cubic GaN (gallium mononitride) (space group F-43m, No. 216), Be_Ga at the (111) intrinsic stacking fault, defect charge of -1 | r2SCAN (remark: not checked against measurements) | dopant segregation energy at the site closest to the fault plane, taken from the side of the polar fault with the lower dopant energy, negative values meaning segregation is favored 0.096 eV | minimum segregation energy over sites near the planar fault, for the side of the polar fault on which the defect has the lower energy, negative if bound to the fault 0.000 eV
aqueous equilibrium [YF4(H2O)3]⁻ ⇌ [YF4(OH)(H2O)]²⁻ + H2O + H⁺ | ωB97M-V/SMD//B3LYP-D4 with 12 explicit outer waters (remark: this method missed its lab check; the method's mean absolute error on like measurements is 1.6 log units) | pKa value at 25 °C 11.5 | ΔG° of reaction at 25 °C 65.5 kJ mol⁻¹
gaseous Al(tBu)3 | PBE0-D3(BJ) | molecular dipole 0.14 D | highest occupied molecular orbital (HOMO) energy -6.40 eV | calculated E_gap (HOMO-LUMO) 5.63 eV | ZPE correction to the electronic energy 951.7 kJ mol⁻¹ | standard molar entropy at 298 K 565 J/(mol K) | harmonic vibrational frequency of the most intense IR band 2991 cm⁻¹
the aqueous reaction HCl + Si(OH)2(GeH3)2 → SiCl(OH)2(GeH3) + GeH4, undissociated molecules at 1 mol/L in pure water, no explicit solvent | PBE0-D3(BJ)/SMD//B3LYP-D4 (remark: checked against only a few measurements) | free-energy change ΔG from reactants to products at 25 °C -94.7 kJ mol⁻¹
amorphous indium-zinc oxide (1:1 In:Zn), O atom (bonded to 1 In and 3 Zn; 2.98 Å from the defect) at an O vacancy holding two H (charge +2; as one H on metal and a hydroxyl; the missing O was bonded to 3 In and 1 Zn; nearest metals Zn at 1.9 Å, In at 2.2 Å, In at 2.2 Å, In at 2.7 Å and Zn at 3.3 Å) | LAK on r2SCAN geometries (remark: such values missed their lab check; a learned potential made the glass; the structure isn't a minimum in HSE06) | ¹⁷O quadrupole coupling C_Q (eQV_zz/h) -1.37 MHz
gaseous HfCl(NH2)3, name: triamidochlorohafnium | ωB97M-V//ωB97X-D3(BJ) | energy of the optimised cation relative to the vertically ionised molecule -0.87 eV
polar orthorhombic (Pca21) HfO2, epitaxially strained to the (011) plane of the polar phase at +3% biaxial strain, in its own lowest-energy orientation | LDA (remark: not checked against measurements) | shortest lattice parameter of the pseudocubic cell 4.986 angstrom | median of the three pseudocubic lattice parameters 5.024 angstrom | longest pseudocubic lattice parameter 5.338 angstrom
the Σ37 (610)[001] symmetric tilt grain boundary in CsCl-type RuAl | r2SCAN + Landauer transport (remark: this method missed its lab check on pure metals' clean boundaries) | AR 0.604 fΩ m² | average electron reflection coefficient 43.6 % | Landauer–Büttiker conductance per unit area 0.7217 ×10¹⁵ S/m²
polar orthorhombic (Pca21) Hf0.5Zr0.5O2 with Sn on 6.25% of the cation sites and uncompensated vacancies on 1.56% of the O sites, stress-free, one quasi-random Hf15Zr15Sn2O63 cell, single domain, axis 1 the long one and 3 along the polarization as counted from fluorite | r2SCAN (remark: not checked against measurements) | d33 -1.6 pm/V | d31 -6.0 pm/V | d32 -2.5 pm/V | d15 -5.1 pm/V | d24 7.2 pm/V | d33,f piezo coefficient of a clamped thin film (c-axis direction) -3.77 pm/V
4H-carborundum (space group P63mc, No. 186), interstitial carbon, total spin moment of 1 μB in the +1 charge state and 2 μB in the 0 charge state | r2SCAN + one-dimensional multiphonon theory with HSE06 coupling (remark: the spin is unsure; other routes probably dominate; depends on where the coupling is taken; such values missed their lab check badly, and real capture can be far faster) | direct multiphonon-emission cross section for valence-band hole capture at 300 K, q = 0 2.9e-18 cm²
cubic RuSi (ruthenium monosilicide) (space group Pm-3m, No. 221), (111) facet, outer planes as cut: Si/Ru/Si/Ru at depths of 0.0/0.8/1.7/2.5 Å | r2SCAN+rVV10//rev-vdW-DF2 (remark: not checked against measurements) | surface energy (at mid-range chemical potentials) 2.34 J m-2
monoclinic InGaZnO4 (indium gallium zinc oxide) (space group P2/m, No. 10), gallium vacancy, ordered-cation model, ground-state structure for each q | DD-r2SCAN (remark: a doubtful state; not checked against measurements) | Ω_rel at q = 0 4.9 Å³
monoclinic HfZrO4 (hafnium zirconate) (space group Pc, No. 7), magnesium substituting for hafnium, polar orthorhombic phase, Hf and Zr in alternate (001) planes, charge -1, spin 1/2, about C1 symmetry, nucleus: O with 1 Mg at 2.11 Å, 1 Hf at 2.26 Å and 1 Zr at 2.28 Å, with the most spin | PBEsol on HSE06 geometries | ¹⁷O A_iso -24.3 MHz | A_dip(¹⁷O) (A∥ = A_iso + 2A_dip) -91.2 MHz | CQ(¹⁷O) -9.76 MHz | ∫(ρ↑ − ρ↓) dV over the atom's Voronoi cell 0.621 electrons
amorphous In-Ga-Zn-O (In:Ga:Zn = 1:3:2), O atom (bonded to 1 In, 2 Ga and 1 Zn at 1.90 to 2.24 Å), quenched sample no. 2, free of defects | r2SCAN (remark: such values missed their lab check; a learned potential made the glass; the sign means little, as η is near 1) | ¹⁷O quadrupole coupling C_Q (eQV_zz/h) -2.30 MHz | EFG asymmetry parameter η 0.91
AlCl* dissociation to Al* and Cl* on the Mo(111) surface | r2SCAN+rVV10//rev-vdW-DF2 (remark: this method puts whole depositions too far uphill) | reaction energy relative to isolated adsorbed species, without coadsorbate interactions -0.46 eV
clean stepped Si(001)-2×1 with rebonded SB steps, reaction SiH4(g) → SiH3* + H* (dissociative adsorption) at the two atoms of the upper terrace's last dimer (bare Si and bare Si), cell cross-section 4.73 nm² parallel to the surface | transition-state theory on HSE06-D3(BJ)//r2SCAN+rVV10 (remark: r2SCAN+rVV10 missed its lab check on barriers; the steps were kept buckled, though a level form with spins is lower in some methods) | log10(rate/s⁻¹) per free site from the gas at 1 Torr, 400 °C 3.8 | log10(rate/s⁻¹) per free site from the gas at 1 Torr, 600 °C 3.7 | log10(rate/s⁻¹) per free site from the gas at 1 Torr, 800 °C 3.6 | log10(rate/s⁻¹) per free site from the gas at 1 Torr, 1000 °C 3.6 | log10 of the rate coefficient in s⁻¹ for crossing the barrier out of the adsorbed state at 400 °C 8.9 | log10 of the rate coefficient in s⁻¹ for crossing the barrier out of the adsorbed state at 600 °C 9.5